| Crystal | Space group | System | Method | Remark | Result |
|---|---|---|---|---|---|
| TiSn2SSe5 | Cm | substitutional Bi on the Sn site (Bi_Sn) (next to 1 S and 5 Se), 1 out of 6 | MACE-MPA-0 (machine-learned potential) | doubtful: it includes the strain energy of another functional's geometry | substitution energy 0.55 eV |
| Ti3Al5 | Pmmm | - | PBEsol | - | N(E) within ~0.4 eV of E_F 0.596 states/eV per atom |
| WMo2 | Fmmm | - | PET-OMat-S (machine-learned potential) | - | cell volume per atom 15.9 Å3/atom |
| Ru2PSb | Pmn2_1 | (100) surface plane, slab thickness = 7.9 Å | PBE | - | N(E) within ~0.2 eV of E_F 0.784 states/eV per atom |